{"compound": "Sc3Ho2Se6", "space_group": "No. 12", "method": "r²SCAN", "phonon-limited resistivity at 300 K along the best direction in r2SCAN [μΩ cm]": 29.39}
{"compound": "Na2Ni3O6", "space_group": "C2/m", "method": "r2SCAN+U", "net moment [μB/atom]": 0.00}